{"compound": "trigonal Ca2InGa6", "space_group": "P-3m1", "method": "r2SCAN", "magnitude of C_Q(In) [MHz]": 51.0, "highest nuclear quadrupole resonance frequency of indium [MHz]": 8.49, "gallium electric field gradient (V_zz) [×10²¹ V/m²]": -4.13, "η_Q(Ga)": 0.97, "magnitude of C_Q(Ga) [MHz]": 17.1, "highest nuclear quadrupole resonance frequency of gallium [MHz]": 9.79}
{"compound": "trigonal CoNi2Sb6", "space_group": "P-31m", "method": "r2SCAN", "magnitude of C_Q(Ni) [MHz]": 4.58, "highest nuclear quadrupole resonance frequency of nickel [MHz]": 2.29, "antimony electric field gradient (V_zz) [×10²¹ V/m²]": 19.6, "η_Q(Sb)": 0.40, "magnitude of C_Q(Sb) [MHz]": 257, "highest nuclear quadrupole resonance frequency of antimony [MHz]": 75.0}
{"compound": "tetragonal BaMg4Sn3", "space_group": "P4/mmm", "method": "r2SCAN", "magnitude of C_Q(Mg) [MHz]": 1.19, "highest nuclear quadrupole resonance frequency of magnesium [MHz]": 0.356}
{"compound": "hexagonal CaMg3Pd2", "space_group": "P6/mmm", "method": "r2SCAN", "magnitude of C_Q(Mg) [MHz]": 10.8, "highest nuclear quadrupole resonance frequency of magnesium [MHz]": 3.23, "palladium electric field gradient (V_zz) [×10²¹ V/m²]": 3.60, "η_Q(Pd)": 0.00, "magnitude of C_Q(Pd) [MHz]": 57.5, "highest nuclear quadrupole resonance frequency of palladium [MHz]": 17.2}
{"compound": "tetragonal BaLa2MgCo", "space_group": "P4/mmm", "method": "r2SCAN", "magnitude of C_Q(La) [MHz]": 25.4, "highest nuclear quadrupole resonance frequency of lanthanum [MHz]": 5.37, "magnesium electric field gradient (V_zz) [×10²¹ V/m²]": -2.82, "η_Q(Mg)": 0.00, "magnitude of C_Q(Mg) [MHz]": 13.6, "highest nuclear quadrupole resonance frequency of magnesium [MHz]": 4.07}
{"compound": "trigonal RbLaCdCl6", "space_group": "P-31c", "method": "r2SCAN+rVV10", "magnitude of C_Q(La) [MHz]": 13.9, "highest nuclear quadrupole resonance frequency of lanthanum [MHz]": 2.98, "cadmium electric field gradient (V_zz) [×10²¹ V/m²]": -0.65, "η_Q(Cd)": 0.00, "chlorine electric field gradient (V_zz) [×10²¹ V/m²]": 5.11, "η_Q(Cl)": 0.76}
{"compound": "monoclinic Cs2NiCrSe4", "space_group": "C2/c", "method": "r2SCAN+rVV10", "magnitude of C_Q(Ni) [MHz]": 37.7, "highest nuclear quadrupole resonance frequency of nickel [MHz]": 18.9, "chromium electric field gradient (V_zz) [×10²¹ V/m²]": -4.51, "η_Q(Cr)": 0.34, "magnitude of C_Q(Cr) [MHz]": 16.4, "highest nuclear quadrupole resonance frequency of chromium [MHz]": 8.34}
{"compound": "NaBCl4", "space_group": "I-42m", "method": "r2SCAN", "magnitude of C_Q(B) [MHz]": 0.014, "highest nuclear quadrupole resonance frequency of boron [MHz]": 0.007, "chlorine electric field gradient (V_zz) [×10²¹ V/m²]": 21.6, "η_Q(Cl)": 0.24, "magnitude of C_Q(Cl) [MHz]": 42.8, "highest nuclear quadrupole resonance frequency of chlorine [MHz]": 21.6}